Compound, Symmetry, Method, Remark, Softest optical mode frequency at q = 0 (negative if unstable) [1/cm]
In3Ga2P5, C2, GGA-PBEsol, -, 80.08
GaSn2Sb, I-42d, GGA-PBEsol, -, 38.92
CoPtNi3, I4mm, EAM (force field), -, 88.21
Sc4Zr, I4/m, PET-OMAD-S (machine-learned potential), -, 100.7
ZrAuGa, Pnma, SevenNet-0 (machine-learned potential), doubtful: it relaxed to a cell whose proportions differ from the given one's by over 8%, 39.09
Zn3Se2Te, I-4m2, Stillinger-Weber (force field), -, 85.89
RuNi3Al4, P4/mmm, PET-OMat-S (machine-learned potential), -, 106.0
RuCo2Ni2Al5, P4mm, MACE-MPA-0 (machine-learned potential), -, 87.75